First-principles data

layer of atomic H on the Si/Ti-terminated C54-TiSi2(131) surface, axes a < b < c, 9.5 H atoms/nm²; RPBE on rescaled rev-vdW-DF2 geometries (remark: the same calculation in rev-vdW-DF2 missed its lab check on pure metals); mean adsorption energy per H atom (H taken from gaseous ½ H2, negative if exothermic): -0.07 eV